Calculated properties

PET-OMat-S (machine-learned potential) run on Ca4N2ClI (P-6m2), under uniaxial strain of -3% in the [11-20] direction finished: lowest ω_opt(Γ) (< 0 if imaginary) = 57.62 cm^-1
r²SCAN run on chalcopyrite CdSnAs2, -1.5% equibiaxial strain in (100), other strain components zero finished: lowest ω_opt(Γ) (< 0 if imaginary) = 40.16 cm^-1
GGA-PBEsol run on iridium gallium sulfide IrGaS (Pmn2_1) finished: lowest ω_opt(Γ) (< 0 if imaginary) = 95.66 cm^-1
SevenNet-l3i5 (machine-learned potential) run on intermetallic Y3Ru2In (P4/mmm) finished: lowest ω_opt(Γ) (< 0 if imaginary) = 46.87 cm^-1
MACE-MPA-0 (machine-learned potential) run on intermetallic Ru5Cu (P-6m2) finished: lowest ω_opt(Γ) (< 0 if imaginary) = 74.47 cm^-1
r²SCAN run on intermetallic Sc6CuAuIn4 (I4/mmm), -1.5% (001) biaxial strain finished: lowest ω_opt(Γ) (< 0 if imaginary) = 17.78 cm^-1
r²SCAN run on MgHgS2 (R-3m), +1% biaxial strain in the (0001) plane, other dimensions held finished: lowest ω_opt(Γ) (< 0 if imaginary) = 84.15 cm^-1, mean electronic dielectric constant ε_∞ = 5.287, n_avg (long-wavelength limit, mean over directions) = 2.299, refractive index difference n_e − n_o = 0.808
HSE12s run on intermetallic Pd3Hg (I4/mmm) finished: lowest ω_opt(Γ) (< 0 if imaginary) = 115.1 cm^-1
HISS run on IrPt2Cu (Pmmm) finished: lowest ω_opt(Γ) (< 0 if imaginary) = 92.60 cm^-1
PET-OMat-S (machine-learned potential) run on strontium platinum telluride SrPtTe (I4_1md) finished: lowest ω_opt(Γ) (< 0 if imaginary) = 35.55 cm^-1
GGA-PBEsol run on Cd3As2O8 (P-1), in the Cu3As2O8 lattice finished: lowest ω_opt(Γ) (< 0 if imaginary) = -64.12 cm^-1
PET-MAD-S 1.6 (machine-learned potential) run on potassium iridium sulfide KIrS2 (P-3m1) finished: lowest ω_opt(Γ) (< 0 if imaginary) = 92.67 cm^-1
PBEsol0 run on rubidium chromium sulfide RbCrS2 (R3m), +1% (10-10) biaxial strain finished: lowest ω_opt(Γ) (< 0 if imaginary) = 84.28 cm^-1
HSE run on Sb3AlN3P (P3m1) finished: lowest ω_opt(Γ) (< 0 if imaginary) = 44.40 cm^-1
GGA-PBEsol run on cesium silver rhodium fluoride CsAg2RhF6 (R-3), ε = +1.6% along [11-20], all other strain components zero finished: lowest ω_opt(Γ) (< 0 if imaginary) = 38.98 cm^-1, mean electronic dielectric constant ε_∞ = 3.269, n_avg (long-wavelength limit, mean over directions) = 1.808
GGA-PBEsol run on BaSrCa2O2S2 (P3m1) finished: lowest ω_opt(Γ) (< 0 if imaginary) = 52.54 cm^-1, mean electronic dielectric constant ε_∞ = 4.055, n_avg (long-wavelength limit, mean over directions) = 2.014, refractive index difference n_e − n_o = -0.007
r²SCAN run on MgAl2O4 spinel (Fd-3m), under uniaxial strain of +1% in the [110] direction finished: lowest ω_opt(Γ) (< 0 if imaginary) = 262.3 cm^-1, mean electronic dielectric constant ε_∞ = 2.906, n_avg (long-wavelength limit, mean over directions) = 1.705 [measured: unstrained MgAl2O4 (Fd-3m): electronic permittivity 3 (from n squared); unstrained MgAl2O4 (cubic spinel, Fd-3m): refractive index 1.72 (ceramic)]
GGA-PBEsol run on Cs4BeSb2 (R-3m) finished: lowest ω_opt(Γ) (< 0 if imaginary) = 24.97 cm^-1, mean electronic dielectric constant ε_∞ = 5.212, Tr(κ_L)/3 at 300 K = 0.502 W/(m K), phonon thermal conductivity κ_ph in the plane normal to c at 300 K = 0.517 W/(m K), lattice thermal conductivity κ_L along c at 300 K = 0.470 W/(m K), mean phonon thermal conductivity κ_ph at 300 K, excluding phonon-isotope scattering = 0.502 W/(m K)
r²SCAN run on ordered Sn0.4Si0.6 (Imm2) finished: lowest ω_opt(Γ) (< 0 if imaginary) = 42.98 cm^-1
r²SCAN run on BaCdF4 (Cmcm) finished: lowest ω_opt(Γ) (< 0 if imaginary) = -106.0 cm^-1, mean electronic dielectric constant ε_∞ = 2.306, n_avg (long-wavelength limit, mean over directions) = 1.519
HISS run on β-ZrSi (Cmcm), +3% biaxial strain in the (010) plane, other dimensions held finished: lowest ω_opt(Γ) (< 0 if imaginary) = 140.2 cm^-1
GGA-PBEsol run on Sc2Ni2Si (Immm), -1.5% biaxial strain in the (001) plane finished: lowest ω_opt(Γ) (< 0 if imaginary) = 161.5 cm^-1
r²SCAN run on Li2Hg2PSb (R3m) finished: lowest ω_opt(Γ) (< 0 if imaginary) = 27.13 cm^-1
GGA-PBEsol run on intermetallic CoCuAg8 (Cmmm) (remark: not the ground state) finished: lowest ω_opt(Γ) (< 0 if imaginary) = 74.30 cm^-1
PET-MAD-S 1.6 (machine-learned potential) run on magnesium chromium oxide MgCrO4 (P2_1/c), in the MgMoO4 lattice finished: lowest ω_opt(Γ) (< 0 if imaginary) = 42.47 cm^-1
GGA-PBEsol run on In3GaP3Bi (Pmm2) (remark: metallic, and in good metals electrons carry most of the heat; the lattice part leaves out scattering by electrons, so may be too high) finished: lowest ω_opt(Γ) (< 0 if imaginary) = 24.51 cm^-1, Tr(κ_L)/3 at 300 K = 4.733 W/(m K), mean phonon thermal conductivity κ_ph at 300 K, excluding phonon-isotope scattering = 4.763 W/(m K)
PBE0 run on copper silver cobalt bromide CuAgCoBr4 (I-4) finished: lowest ω_opt(Γ) (< 0 if imaginary) = 36.34 cm^-1
MACE-MPA-0 (machine-learned potential) run on intermetallic ZrAgZn2 (F-43m) finished: lowest ω_opt(Γ) (< 0 if imaginary) = 125.7 cm^-1
GGA-PBEsol run on Rb2MgGeTe4 (I-42m), -1.6% (100) biaxial strain finished: lowest ω_opt(Γ) (< 0 if imaginary) = 40.83 cm^-1
HSEsol run on rubidium copper hafnium sulfide Rb2Cu2HfS4 (C222), under uniaxial strain of +3% in the [001] direction finished: lowest ω_opt(Γ) (< 0 if imaginary) = 49.29 cm^-1
SevenNet-0 (machine-learned potential) run on Ge5Si2C (P3m1) finished: lowest ω_opt(Γ) (< 0 if imaginary) = 49.10 cm^-1
r²SCAN run on rock-salt HfC (Fm-3m), +3% biaxial strain in the (111) plane finished: lowest ω_opt(Γ) (< 0 if imaginary) = 358.6 cm^-1